{"compound": "amorphous Al2O3 surface bearing 7.2 OH groups per nm²", "system": "reaction O-H* + MoOCl4 → O-MoOCl3* + HCl at a full inhibitor layer of acetylacetone (enol) (bound by Hacac + OH* → C5H7O2* + H2O; 3.6 per nm²), less one molecule per cell,, A = 1.11 nm² per cell", "method": "HSE06-D3(BJ)//r²SCAN+rVV10", "remark": "not checked against measurements; one patch of a glass that a learned potential made; the slab has a lower form", "reaction energy with the products still adsorbed, referenced to the separated reactants [eV]": -1.10, "reaction energy between isolated reactants and isolated products [eV]": -0.83}
{"compound": "reaction Ta(N(CH3)2)3(NH)* → Ta(N(CH3)2)2(NH)* + N(CH3)2* on N-terminated ε-TaN(10-11)", "method": "r²SCAN+rVV10//rev-vdW-DF2", "remark": "this method puts whole depositions too far uphill", "ΔE_rxn (species adsorbed separately) [eV]": -0.94}
{"compound": "the reaction CH2NH* → CH2N* + H* on Si-terminated NbSi2(10-12)", "method": "optB88-vdW//rev-vdW-DF2", "remark": "not checked against measurements; the surface itself rearranges", "ΔE_rxn (species adsorbed separately) [eV]": -0.46}
{"compound": "amorphous SiO2 slab with 4.1 Si-bound CH3 groups per nm² of surface", "system": "etch step (*O)2Si(CH3)2 + HF(g) + H2O(g) → (*O)2SiF(CH3) + CH4(g) + H2O(g) (HF replacing CH3, with H2O as the proton's relay), at the Si atom initially bonded to two O (1.64, 1.65 Å) and two C (1.84, 1.85 Å), 1.85 Å bond cleaved, 1.45 nm² surface cell", "method": "HSE06-D3(BJ)//r²SCAN+rVV10 with a CCSD(T) cluster correction", "remark": "not checked against measurements; may include the release of crowding strain; one patch of a glass that a learned potential made; one site of one small amorphous model", "ΔE_rxn with reactants and products at infinite separation [eV]": -1.61, "reaction energy ΔEr (free reactants to adsorbed products, desorption excluded) [eV]": -2.07}
{"compound": "amorphous HfO2 surface bearing 6.7 OH groups per nm²", "system": "reaction Hf(NMe2)4 → HfC8H24N4(H)* (in which the surface's O-H bond parts, with what it took from the surface in brackets; Hf(NMe2)4 = tetrakis(dimethylamido)hafnium) at a full inhibitor layer of (diethylamino)trimethylsilane (bound by SiMe3(NEt2) + H* → SiC3H9* + C4H11N; 2.5 per nm²), less one molecule per cell,, A = 1.19 nm² per cell", "method": "rev-vdW-DF2//r²SCAN+rVV10", "remark": "not checked against measurements; a product has no bond to the surface, and might desorb; one patch of a glass that a learned potential made", "reaction energy with the products still adsorbed, referenced to the separated reactants [eV]": -0.68}
{"compound": "the reaction Ru(cymene)(chd)* + O* → Ru(cymene)* + cyclo[CH(O)CH2CH2CHCHCH]* on Ru(0001)", "system": "chd: 1,3-cyclohexadiene, cymene: p-cymene", "method": "rev-vdW-DF2", "remark": "this method puts whole depositions too far uphill", "ΔE_rxn (species adsorbed separately) [eV]": -1.62}
{"compound": "bare Cu(111) slab", "system": "reaction Ru(tmm)(CO)3 → Ru(tmm)(CO)2* + CO* (Ru(tmm)(CO)3 = tricarbonyl(trimethylenemethane)ruthenium) at a full inhibitor layer of 2,2,6,6-tetramethyl-3,5-heptanedione (enol) (bound by Hthd → C11H19O2* + ½ H2; 1.3 per nm²), A = 1.48 nm² per cell", "method": "rev-vdW-DF2//r²SCAN+rVV10", "remark": "not checked against measurements; the inhibitors move aside, over an unknown barrier", "reaction energy with the products still adsorbed, referenced to the separated reactants [eV]": -0.24}
{"compound": "reaction Ir(EtCp)* + H* → Ir* + EtCpH* on Si-terminated IrSi(011) (axes b < a < c)", "system": "EtCpH: 1-ethylcyclopentadiene", "method": "RPBE//rev-vdW-DF2", "remark": "this method puts whole depositions too far uphill", "ΔE_rxn (species adsorbed separately) [eV]": 1.53}
{"compound": "CH3N(C)CH2CHNC* → CH3N(C)CH2CH* + CN* on Al/Co-terminated CoAl(110)", "method": "optB88-vdW//rev-vdW-DF2", "remark": "not checked against measurements; the program warned about an electronic state", "ΔE_rxn (species adsorbed separately) [eV]": -0.13}
{"compound": "amorphous Si3N4 with 4.3 NH2 and 4.3 NH per nm²", "system": "reaction [C7H5O2]* + HfCl4 → Cl* + [C7H5O2]HfCl3 at a full inhibitor layer of benzoic acid (bound by PhCOOH + NH2* → C7H5O2* + NH3; 4.3 per nm²), 1.16 nm² cell", "method": "r²SCAN+rVV10", "remark": "not checked against measurements; its edge-sharing tetrahedra may be unusually reactive; one patch of a glass that a learned potential made; the slab has a lower form", "reaction energy with the products still adsorbed, referenced to the separated reactants [eV]": 0.69, "reaction energy between isolated reactants and isolated products [eV]": 0.34}
{"compound": "reaction hfac* + HI* → Hhfac* + I* on Ir(111)", "system": "Hhfac: hexafluoroacetylacetone (enol), hfac: hexafluoroacetylacetonate", "method": "r²SCAN+rVV10//rev-vdW-DF2", "remark": "not checked against measurements", "ΔE_rxn (species adsorbed separately) [eV]": -1.98}
{"compound": "bare W(110)", "system": "reaction [S]* + TaCl5 → Cl* + [S]TaCl4* at a full inhibitor layer of butanethiol (bound by BuSH → C4H9* + S* + ½ H2; 2.7 per nm²), 1.48 nm² cell", "method": "rev-vdW-DF2//r²SCAN+rVV10", "remark": "not checked against measurements", "reaction energy with the products still adsorbed, referenced to the separated reactants [eV]": -0.37}
{"compound": "CH2C(O)CC(CH)O* dissociation to CH2C(O)CC(C)O* + H* at the (110) surface of molybdenum", "method": "r²SCAN+rVV10//rev-vdW-DF2", "remark": "not checked against measurements", "ΔE_rxn (species adsorbed separately) [eV]": -0.43}
{"compound": "CH3C(CH2)N* dissociation to CH3C(CH)N* + H* at the (111) surface of nickel", "method": "RPBE//rev-vdW-DF2", "remark": "not checked against measurements", "ΔE_rxn (species adsorbed separately) [eV]": 0.09}
{"compound": "reaction Ni(Me-amd)2* → Ni(Me-amd)* + Me-amd* on Al/Ni-terminated NiAl(110)", "system": "Me-amd: N,N'-dimethylacetamidinate", "method": "optB88-vdW//rev-vdW-DF2", "remark": "this method puts whole depositions too far uphill", "ΔE_rxn (species adsorbed separately) [eV]": -0.05}
{"compound": "otherwise H-covered 4H-SiC(0001)", "system": "reaction SiHCl(g) → SiHCl* (addition to dangling bonds; the Si atom bridges the two sites) at two neighbouring top atoms (bare Si and bare Si), 0.98 nm² cell", "method": "ωB97M-V//r²SCAN+rVV10", "remark": "not checked against measurements; its electronic state is in doubt", "energy of the product relative to the separated reactants [eV]": -3.91}